First-principles data

C15 NbCr₂, +2% biaxial strain in the (111) plane by DFT-PBEsol => density of states within about 0.2 eV of the Fermi energy 1.063 states/eV per atom, E_strain 10.55 meV per atom, avg. in-plane stress (+ = tension) 6.074 GPa
Hf₃TiN₄ (space group Pm-3m), +3% biaxial strain in the (001) plane by DFT-r2SCAN => density of states within about 0.2 eV of the Fermi energy 0.392 states/eV per atom, avg. in-plane stress (+ = tension) 16.35 GPa
FeCoNi₂B₂ (space group Fmm2) by DFT (LDA) => density of states within about 0.2 eV of the Fermi energy 1.064 states/eV per atom, spin polarization around the Fermi energy -28.08 %, highest spin magnetic moment among all atomic sites 1.336 Bohr magnetons
ZrTiN₂ (space group P4/mmm) by PW91 => density of states within about 0.2 eV of the Fermi energy 0.410 states/eV per atom, average Fermi velocity 7.394 10⁵ m/s
Pt₂CuIn (space group P4/mmm) by TPSS => density of states within about 0.2 eV of the Fermi energy 0.260 states/eV per atom, average Fermi velocity 6.282 10⁵ m/s
Ca₃Hf₃Al₂C₂ (space group P-4m2), -0.5% uniaxial strain along [110] by revTPSS => density of states within about 0.2 eV of the Fermi energy 0.332 states/eV per atom
BeGeCTe (space group I2₁2₁2₁) by SCAN (remark: doubtful) => density of states within about 0.2 eV of the Fermi energy 0.095 states/eV per atom
Li₃Al₂ (space group R-3m), +1.2% biaxial strain in the (11-20) plane by DFT-r2SCAN => density of states within about 0.2 eV of the Fermi energy 0.184 states/eV per atom, E_strain 0.899 meV per atom, avg. in-plane stress (+ = tension) 1.252 GPa
GaBSb₂ (space group P3m1) by DFT-r2SCAN => density of states within about 0.2 eV of the Fermi energy 0.059 states/eV per atom
Co₂Ni₂SiGe (space group P3m1) by DFT-PBE => density of states within about 0.2 eV of the Fermi energy 0.763 states/eV per atom, spin polarization around the Fermi energy -16.30 %, highest spin magnetic moment among all atomic sites 0.250 Bohr magnetons
WAl (space group P4/mmm), on the lattice of TiAl by DFT-r2SCAN => density of states within about 0.2 eV of the Fermi energy 0.708 states/eV per atom, average Fermi velocity 6.307 10⁵ m/s, elastic stiffness constant C11 322.6 GPa, elastic stiffness constant C12 45.57 GPa, elastic stiffness constant C13 140.3 GPa, elastic stiffness constant C33 207.6 GPa
TaWGe₂Si₂ (space group Amm2) by DFT-PBEsol => density of states within about 0.2 eV of the Fermi energy 0.248 states/eV per atom